Computed values

At the r2SCAN+D3(BJ) level, triclinic C6H2B2Cl2O4 in P-1, no. 2 (under 4 GPa pressure) (remark: without LO-TO splitting) shows a top optical phonon of 3303 cm⁻¹.